Calculated properties

monoclinic Ca2AlF8 (space group C2/m, no. 12) was studied in PET-MAD-S 1.6 (machine-learned potential), where its compression modulus equals 77 GPa.
orthorhombic Si4Ge3Sn (space group Amm2, no. 38) was studied in HSE, where its calculated widest gap in the density of states around E_F equals 0.472 eV and its calculated electronic gap between occupied and empty levels equals 0.472 eV.
Within r2SCAN+SOC, Bi replacing Sb (site 3 of 3) in tetragonal Sr2Pd3CuSb4 (space group P-4m2, no. 115) (on 1 of 16 sublattice sites) is found to have a density of states within about 0.4 eV of the Fermi energy of 0.381 states/eV per atom.
rhombohedral YScCSe (space group R3m, no. 160) was studied in r²SCAN, where its a-axis lattice constant equals 3.610 Å and its cell length c equals 19.41 Å.
a (100)-oriented tetragonal CsNa2TaS4 surface (space group I-42m, no. 121) (3.6 Å thick) was studied in r2SCAN+SOC (remark: doubtful: it includes the strain energy of another functional's geometry), where its γ_surf equals 0.28 J m⁻².
Within GGA-PBEsol, a (11-20)-oriented wurtzite gallium monophosphide surface (space group P63mc, no. 186) (3.8 Å thick) is found to have a γ_surf of 0.66 J m⁻². Experiment gives GaP (F-43m) a surface energy of 2 J/m² (single crystal, (111) face, indentation bend fracture).
Within r²SCAN, a (100)-oriented monoclinic CoPt2Ni4 surface (space group C2/m, no. 12) (8.4 Å thick) is found to have a magnetic moment of 0.87 Bohr magnetons per atom.
Within GGA-PBEsol, a (10-11)-oriented AlB2-type scandium diboride surface (12.8 Å thick) is found to have a density of states within about 0.2 eV of the Fermi energy of 0.295 states/eV per atom.
Within r²SCAN, a neutral N vacancy (site 2 of 5) in monoclinic ScIn4N5 (space group Cm, no. 8) (30-atom supercell) is found to have a total spin moment per cell of 0.985 Bohr magnetons and a maximum local spin moment of 0.078 Bohr magnetons.
Sn substituting for Se (site 4 of 4) in 6R-TaSe2 (space group R3m) (6.25% Sn) was studied in r²SCAN (remark: doubtful: the cells may differ in a second way, such as a distortion that only some of them made, so their differences needn't come from the stated change), where its density of states within about 0.4 eV of the Fermi energy equals 0.506 states/eV per atom.
Ca replacing Pd in atokite (Pd3Sn) (on 1 of 24 sublattice sites) was studied in PET-MAD-S 1.6+D3(BJ) (machine-learned potential), where its substitution energy equals -0.08 eV.
Within r²SCAN, W substituting for V in BiVO4 (space group Pnna) (1 in 8) is found to have an a-axis lattice constant of 5.706 Å, a lattice parameter b of 11.21 Å, a cell length c of 4.878 Å, a mean distance between the dopant and its 4 nearest neighbours of 1.856 Å and a relative variation of the volume per atom of 0.186 %.
A neutral O vacancy in cubic YCu3O4 (space group Pm-3n, no. 223) (32-site supercell, all Δμ = 0 relative to the elemental phases) was studied in GGA-PBEsol, where its E_f equals 2.54 eV.
a (010)-oriented orthorhombic Ti5In surface (space group Amm2, no. 38) (5.9 Å thick) was studied in HSE, where its calculated electronic band gap equals 0.00 eV.
Within PBEsol+D3(BJ), hexagonal SrLaIn (space group P63/mmc, no. 194) is found to have a calculated electronic gap between occupied and empty levels of 0.000 eV.
monoclinic SrCa3Ag8 (space group C2, no. 5) was studied in optPBE-vdW (remark: doubtful: it includes the strain energy of another functional's geometry), where its formation enthalpy equals -0.34 eV per atom.
A neutral Mo vacancy (site 3 of 5) in WMo14Al (space group P4/mmm) (32-atom cell, from the pure elements) was studied in HSE (remark: doubtful: it includes the strain energy of another functional's geometry), where its E_f equals 4.35 eV.
Within vdW-DF2, a (10-10)-oriented hexagonal Mn3Ni surface (space group P63/mmc, no. 194) (8.5 Å thick) is found to have a calculated electronic band gap of 0.00 eV.
Within HSE, monoclinic Si2GeSn (space group P2/m, no. 10) is found to have a calculated electronic band gap of 0.24 eV.
Within MACE-MPA-0 (machine-learned potential), monoclinic K2PdHg2Cl8 (space group C2/m, no. 12) is found to have a mean atomic volume of 31.0 A^3/atom.
Within GGA-PBEsol, a (010)-oriented orthorhombic CrZrTaC3 surface (space group Imm2, no. 44) (4.5 Å thick) is found to have a magnetic moment of 0.11 Bohr magnetons per atom.
Within AM05, tetragonal TaNbW4Mo10 (space group P4/mmm, no. 123) (remark: doubtful: it includes the strain energy of another functional's geometry) is found to have an energy of mixing ΔE_mix (reference states: NbW2Mo5 and TaW2Mo5, both in space group I4/mmm) of -0.207 meV/atom.
A (001) film of MoIr2 (about 11 Å thick ({0001} on the underlying hexagonal axes)) was studied in r²SCAN, where its workfunction equals 5.03 eV.
A neutral W vacancy in orthorhombic WMoGe4 (space group Cmmm, no. 65) (36-atom supercell) was studied in GGA-PBEsol, where its density of states within about 0.4 eV of the Fermi energy equals 0.222 states/eV per atom.
Within r2SCAN+rVV10, a neutral Pb vacancy (site 3 of 3) in monoclinic Pb3SnS4 (space group P21/m, no. 11) (32-atom supercell) is found to have a total spin moment per cell of 0.000 Bohr magnetons and a maximum local spin moment of 0.000 Bohr magnetons.
A neutral Ni vacancy (13-fold site) in Ni6In2N (space group P4/mmm) (36-atom cell, from the pure elements) was studied in HSE (remark: doubtful: it includes the strain energy of another functional's geometry), where its E_f equals 0.71 eV.
Within HSE, the (010) surface of HfVO4 (space group P2/c) (10.2 Å film) is found to have an E_vac − E_CBM of 4.91 eV.
Within CAM-B3LYP, neutral Si on the Ge site (site 1 of 8) in triclinic Sn7SiGe8 (space group P1, no. 1) (32-atom supercell) is found to have a calculated widest gap in the density of states around E_F of 1.622 eV and a calculated electronic gap between occupied and empty levels of 1.622 eV.
Within MGGAC, a (110)-oriented tetragonal Ti2TaGe surface (space group P4/mmm, no. 123) (9.4 Å thick) is found to have a density of states within about 0.2 eV of the Fermi energy of 0.856 states/eV per atom.
Within GGA-PBEsol, a (110)-oriented orthorhombic MgAg2TeSe4 surface (space group Imma, no. 74) (13.9 Å thick) is found to have a density of states within about 0.2 eV of the Fermi energy of 0.414 states/eV per atom.
Al replacing Si (next to 3 Ge, 2 Si and 5 W) in orthorhombic W4Ge3Si5 (space group Amm2, no. 38) (5% Al substitution) was studied in GGA-PBEsol, where its density of states within about 0.4 eV of the Fermi energy equals 0.208 states/eV per atom.
a (110)-oriented tetragonal YbPb surface (space group P4/mmm, no. 123) (12.5 Å thick) was studied in MVS (remark: doubtful), where its density of states within about 0.2 eV of the Fermi energy equals 0.406 states/eV per atom.